DFT results

crystal  space group  method  remark  formation energy [eV/atom]
monoclinic Mg1 O6 Sc2 Zr1  P2₁/c  MACE-MPA-0 (machine-learned potential)  -  -3.38
orthorhombic As3 Ga2 In2 Sb1  Amm2  DFT-LDA  doubtful: it includes the strain energy of another functional's geometry  -0.16
tetragonal Ge1 Mo1 Si1  I4mm  DFT-LDA  doubtful: it includes the strain energy of another functional's geometry  -0.37
triclinic Ge1 Hf1 O8 Si2  P1  GGA-PBEsol  -  -2.70